LAK predicts that Si on Hf's site in a stack of monoclinic HfO2(001) between TaC(001) electrodes (3.2 Å from the electrode's outer plane at interface 1, in the monoclinic HfO2, at a site bonded to 1 C + 5 O, 7.5×10¹³ per cm²) (remark: one site in one model; the defect moves or rebonds away from this site; includes another atom's leaving its site) has a number of electrons transferred from the defect to the electrode (Bader) of -0.79 and a QTAIM atomic charge of Si of 2.01 e.

HSE gives Cl on O's site in a stack of amorphous ZrO2 between TiN(001) electrodes with 5.2 more O per nm² (2.1 Å from the electrode's outer plane at interface 1, at a site bonded to 1 Ti + 2 Zr, 8.6×10¹³ per cm²) (remark: one site in one model) a number of electrons transferred from the defect to the electrode (Bader) of 0.30 and a QTAIM atomic charge of Cl of -0.68 e.

LAK predicts that O interstitial in an electrode/dielectric/electrode stack of (010)-oriented monoclinic HfO$_2$ between Mo(110) (inside the monoclinic HfO$_2$ film, 6.2 Å off the outer plane of electrode atoms at interface no. 1, 9.4×10¹³ defects per square centimeter) (remark: one site in one model; the defect moves or rebonds away from this site) has a number of electrons transferred from the defect to the electrode (Bader) of -0.81 and a QTAIM atomic charge of O of -1.36 e.

r²SCAN gives interstitial H atom in a stack of amorphous HfO$_2$ and amorphous SiO$_2$ contacted on both sides by TiN(001) electrodes, with 1.7 additional O atoms per square nanometre (8.5 Å from the electrode's outer plane at interface 1 (with the amorphous HfO2) and 3.7 Å from the boundary between the oxides, in the amorphous HfO2, 8.6×10¹³ per cm²) (remark: one site in one model) a number of electrons transferred from the defect to the electrode (Bader) of -0.41, a QTAIM atomic charge of H of -0.57 e and a length of the shortest bond formed by the H atom, with Hf of 1.920 Å.

HSE predicts that interstitial-type O defect in an electrode/dielectric/electrode stack of Ru(0001) and amorphous Al$_2$O$_3$ (3.6 Å from the electrode's outer plane at interface 1, in the amorphous Al$_2$O$_3$, 10.5×10¹³ per cm²) (remark: one site in one model; the defect moves or rebonds away from this site; run without spin) has a number of electrons transferred from the defect to the electrode (Bader) of -1.02, a length of the shortest bond formed by the O atom, with Al of 1.760 Å and a QTAIM atomic charge of O of -1.73 e.